{"formula": "Sr2OIBr", "sg": "Ima2", "xc": "GGA-PBEsol", "average high-frequency dielectric constant": 3.796, "mean long-wavelength refractive index": 1.948}
{"formula": "Ga2Si2S3O3", "sg": "P1", "xc": "r2SCAN+D3(BJ)-ATM", "average high-frequency dielectric constant": 5.154, "mean long-wavelength refractive index": 2.270}
{"formula": "K2Mg3GeP4", "sg": "C222", "xc": "GGA-PBEsol", "remark": "doubtful", "average high-frequency dielectric constant": 7.096, "mean long-wavelength refractive index": 2.664}
{"formula": "Ba2RhTaO6", "sg": "Fm-3m", "xc": "GGA-PBEsol", "remark": "doubtful", "average high-frequency dielectric constant": 6.746, "average κL at 300 K [W/m·K]": 8.838, "direction-averaged lattice contribution to the thermal conductivity at 300 K with every element isotopically pure [W/m·K]": 8.871, "mean long-wavelength refractive index": 2.597}